DFT results

[HSE06 on r2SCAN geometries] amorphous ternary oxide containing indium and gallium in a mole ratio of 1 to 1, O atom (bonded to 1 In and 2 Ga; to 2 In and 2 Ga without the defect; 3.88 Å from the defect) at interstitial H (charge -1; as a hydroxyl; nearest metals In at 2.4 Å, In at 2.5 Å, Ga at 2.8 Å, In at 2.9 Å and In at 3.0 Å) (remark: such values missed their lab check; a learned potential made the glass; it may ionize in a larger cell; metals trap two of the electrons, and in HSE06 such forms are almost never as stable as charge +1; includes a lasting rearrangement of the glass): oxygen-17 quadrupolar coupling C_Q = 4.46 MHz
[r2SCAN meta-GGA] amorphous InGaZnO₄, O atom (bonded to 3 In and 1 Zn; to 2 In and 1 Zn without the defect; 3.29 Å from the defect) at an O vacancy holding one H (charge -1; as H on metal; the missing O was bonded to 2 In and 1 Zn; nearest metals In at 1.9 Å, Zn at 2.2 Å, In at 2.2 Å, Ga at 3.3 Å and Ga at 3.6 Å) (remark: such values missed their lab check; a learned potential made the glass; it may ionize in a larger cell; metals trap two of the electrons, and in HSE06 such forms are almost never as stable as charge +1; includes a lasting rearrangement of the glass): oxygen-17 quadrupolar coupling C_Q = 1.91 MHz, η (EFG) = 0.54
[HSE06 on r2SCAN geometries] In-Ga-Zn oxide (amorphous, 2:2:1 metal atomic ratio), O atom (bonded to 2 In and 2 Ga at 1.86 to 2.31 Å), defect-free, quenched sample 3 (remark: such values missed their lab check; a learned potential made the glass): oxygen-17 quadrupolar coupling C_Q = 3.19 MHz
[LAK on r2SCAN geometries] In-Ga-Zn oxide (amorphous, 2:1:1 metal atomic ratio), O atom (bonded to 2 In and 1 Ga; 2.68 Å from the defect) at interstitial H (charge -1; as a hydroxyl; nearest metals Ga at 2.5 Å, Ga at 2.6 Å, In at 2.8 Å, Ga at 3.1 Å and Ga at 3.1 Å) (remark: such values missed their lab check; a learned potential made the glass; it may ionize in a larger cell; metals trap two of the electrons, and in HSE06 such forms are almost never as stable as charge +1; includes a lasting rearrangement of the glass): oxygen-17 quadrupolar coupling C_Q = 4.73 MHz
[r2SCAN meta-GGA] In-Ga-Zn oxide (amorphous, 3:1:1 metal atomic ratio), O atom (bonded to 3 In and 1 Ga; 3.73 Å from the defect) at an O vacancy holding one H (charge +1; as H on metal; the missing O was bonded to 3 In and 1 Ga; nearest metals Ga at 2.0 Å, In at 2.3 Å, In at 2.4 Å, In at 2.5 Å and In at 2.9 Å) (remark: such values missed their lab check; a learned potential made the glass): oxygen-17 quadrupolar coupling C_Q = 1.79 MHz, η (EFG) = 0.25
[HSE06 on r2SCAN geometries] In-Ga-Zn oxide (amorphous, 1:3:6 metal atomic ratio), O atom (bonded to 1 In, 1 Ga and 1 Zn; 3.81 Å from the defect) at interstitial H (charge -1; as H on metal; nearest metals Ga at 1.6 Å, In at 2.4 Å, Zn at 2.9 Å, Ga at 2.9 Å and Ga at 3.0 Å) (remark: such values missed their lab check; a learned potential made the glass; usually not the lowest form at this charge): oxygen-17 quadrupolar coupling C_Q = 4.73 MHz
[r2SCAN meta-GGA] amorphous In-Ga-Zn oxide (In:Ga:Zn = 5:1:6), O atom (bonded to 1 In and 3 Zn; 3.08 Å from the defect) at an O vacancy holding one H (charge +1; as H on metal; the missing O was bonded to 1 In, 1 Ga and 2 Zn; nearest metals Ga at 1.8 Å, Zn at 2.0 Å, In at 2.1 Å, Zn at 2.7 Å and Zn at 3.0 Å) (remark: such values missed their lab check; a learned potential made the glass): oxygen-17 quadrupolar coupling C_Q = 4.02 MHz, η (EFG) = 0.59
[HSE06 on r2SCAN geometries] In-Ga-Zn oxide (amorphous, 1:1:4 metal atomic ratio), O atom (bonded to 1 In and 3 Zn; 2.77 Å from the defect) at interstitial H (charge -1; as a hydroxyl; nearest metals Zn at 2.5 Å, Zn at 2.6 Å, In at 2.7 Å, In at 2.8 Å and Zn at 2.9 Å) (remark: such values missed their lab check; a learned potential made the glass; it may ionize in a larger cell; metals trap two of the electrons, and in HSE06 such forms are almost never as stable as charge +1): oxygen-17 quadrupolar coupling C_Q = 3.48 MHz
[r2SCAN meta-GGA] In-Ga-Zn oxide (amorphous, 1:1:2 metal atomic ratio), O atom (bonded to 1 In, 1 Ga and 2 Zn at 1.90 to 2.48 Å), defect-free, quenched sample 5 (remark: such values missed their lab check; a learned potential made the glass): oxygen-17 quadrupolar coupling C_Q = 2.94 MHz, η (EFG) = 0.69
[HSE06 on r2SCAN geometries] amorphous ternary oxide containing gallium and zinc in a mole ratio of 2 to 1, O atom (bonded to 1 Ga and 2 Zn; 3.22 Å from the defect) at an O vacancy holding one H (charge -1; as H on metal; the missing O was bonded to 2 Ga and 1 Zn; nearest metals Ga at 1.4 Å, Zn at 1.5 Å, Ga at 2.1 Å, Zn at 3.1 Å and Ga at 3.3 Å) (remark: such values missed their lab check; a learned potential made the glass; metals trap two of the electrons, and in HSE06 such forms are almost never as stable as charge +1): oxygen-17 quadrupolar coupling C_Q = 5.45 MHz
[HSE06 on r2SCAN geometries] In-Ga-Zn oxide (amorphous, 5:1:3 metal atomic ratio), O atom (bonded to 1 In and 3 Zn; 3.63 Å from the defect) at interstitial H (charge -1; as a hydroxyl; nearest metals Zn at 2.6 Å, In at 2.6 Å, Zn at 3.0 Å, In at 3.0 Å and In at 3.2 Å) (remark: such values missed their lab check; a learned potential made the glass; it may ionize in a larger cell; metals trap two of the electrons, and in HSE06 such forms are almost never as stable as charge +1; includes a lasting rearrangement of the glass): oxygen-17 quadrupolar coupling C_Q = -2.59 MHz
[HSE06 on r2SCAN geometries] In-Ga-Zn oxide (amorphous, 2:1:2 metal atomic ratio), O atom (bonded to 2 In and 2 Zn; 2.79 Å from the defect) at an O vacancy (charge +2; the missing O was bonded to 1 Ga and 3 Zn; nearest metals Ga at 2.1 Å, Zn at 2.2 Å, Zn at 2.3 Å, Zn at 2.7 Å and Zn at 3.2 Å) (remark: such values missed their lab check; a learned potential made the glass; includes a lasting rearrangement of the glass): oxygen-17 quadrupolar coupling C_Q = -1.13 MHz
[r2SCAN meta-GGA] In-Ga-Zn oxide (amorphous, 2:1:3 metal atomic ratio), O atom (bonded to 2 In and 1 Ga; 1.95 Å from the defect) at interstitial H (charge +1; as a hydroxyl; nearest metals Zn at 2.5 Å, Zn at 2.5 Å, In at 2.7 Å, Zn at 2.7 Å and In at 3.0 Å) (remark: such values missed their lab check; a learned potential made the glass): oxygen-17 quadrupolar coupling C_Q = 4.55 MHz, η (EFG) = 0.28
[LAK on r2SCAN geometries] amorphous ternary oxide containing gallium and zinc in a mole ratio of 1 to 5, O atom (bonded to 4 Zn at 1.95 to 2.04 Å), defect-free, quenched sample 2 (remark: such values missed their lab check; a learned potential made the glass): oxygen-17 quadrupolar coupling C_Q = 2.59 MHz
[r2SCAN meta-GGA] amorphous In₂O₃, O atom (bonded to 3 In; 2.95 Å from the defect) at an O vacancy (charge 0; the missing O was bonded to 3 In; nearest metals In at 1.5 Å, In at 2.0 Å, In at 2.3 Å, In at 3.4 Å and In at 3.6 Å) (remark: such values missed their lab check; a learned potential made the glass; it may ionize in a larger cell): oxygen-17 quadrupolar coupling C_Q = 5.07 MHz, η (EFG) = 0.42
[LAK on r2SCAN geometries] In-Ga-Zn oxide (amorphous, 4:2:3 metal atomic ratio), O atom (bonded to 2 In and 2 Zn at 1.92 to 2.27 Å), defect-free, quenched sample 4 (remark: such values missed their lab check; a learned potential made the glass; the sign means little, as η is near 1): oxygen-17 quadrupolar coupling C_Q = 2.43 MHz
[HSE06 on r2SCAN geometries] amorphous ternary oxide containing indium and zinc in a mole ratio of 1 to 1, O atom (bonded to 2 In and 2 Zn; 3.38 Å from the defect) at an O vacancy holding one H (charge +1; as H on metal; the missing O was bonded to 1 In and 3 Zn; nearest metals Zn at 1.9 Å, Zn at 2.0 Å, Zn at 2.2 Å, In at 2.4 Å and Zn at 3.0 Å) (remark: such values missed their lab check; a learned potential made the glass): oxygen-17 quadrupolar coupling C_Q = 3.42 MHz
[LAK on r2SCAN geometries] In-Ga-Zn oxide (amorphous, 1:3:2 metal atomic ratio), O atom (bonded to 2 In and 1 Ga at 1.81 to 2.24 Å), defect-free, quenched sample 4 (remark: such values missed their lab check; a learned potential made the glass): oxygen-17 quadrupolar coupling C_Q = 4.29 MHz
[r2SCAN meta-GGA] amorphous ternary oxide containing indium and gallium in a mole ratio of 1 to 2, O atom (bonded to 2 In and 1 Ga; to 2 In and 2 Ga without the defect; 2.69 Å from the defect) at interstitial H (charge +1; as a hydroxyl; nearest metals Ga at 2.3 Å, In at 2.5 Å, Ga at 2.7 Å, Ga at 2.8 Å and In at 3.1 Å) (remark: such values missed their lab check; a learned potential made the glass): oxygen-17 quadrupolar coupling C_Q = 5.07 MHz, η (EFG) = 0.58
[r2SCAN meta-GGA] amorphous ternary oxide containing indium and zinc in a mole ratio of 1 to 5, O atom (bonded to 4 Zn at 1.95 to 2.33 Å), defect-free, quenched sample 2 (remark: such values missed their lab check; a learned potential made the glass): oxygen-17 quadrupolar coupling C_Q = 3.01 MHz, η (EFG) = 0.71
[r2SCAN with semicore states] amorphous In-Ga-Zn oxide (In:Ga:Zn = 3:1:2), O atom (bonded to 2 In and 2 Zn at 1.98 to 2.26 Å), defect-free, quenched sample 7 (remark: such values missed their lab check; a learned potential made the glass): oxygen-17 quadrupolar coupling C_Q = 2.21 MHz
[r2SCAN meta-GGA] amorphous ternary oxide containing indium and zinc in a mole ratio of 1 to 2, O atom (bonded to 1 In and 3 Zn at 1.92 to 2.09 Å), defect-free, quenched sample 1 (remark: such values missed their lab check; a learned potential made the glass): oxygen-17 quadrupolar coupling C_Q = 1.30 MHz, η (EFG) = 0.83
[LAK on r2SCAN geometries] In-Ga-Zn oxide (amorphous, 1:2:1 metal atomic ratio), O atom (bonded to 2 In and 1 Ga; 3.58 Å from the defect) at interstitial H (charge -1; as H on metal; nearest metals Zn at 1.7 Å, Ga at 1.9 Å, Zn at 2.6 Å, Ga at 2.9 Å and In at 3.0 Å) (remark: such values missed their lab check; a learned potential made the glass; usually not the lowest form at this charge; includes a lasting rearrangement of the glass): oxygen-17 quadrupolar coupling C_Q = 4.79 MHz
[r2SCAN meta-GGA] In-Ga-Zn oxide (amorphous, 10:1:1 metal atomic ratio), O atom (bonded to 3 In at 2.08 to 2.25 Å), defect-free, quenched sample 4 (remark: such values missed their lab check; a learned potential made the glass): oxygen-17 quadrupolar coupling C_Q = 3.75 MHz, η (EFG) = 0.09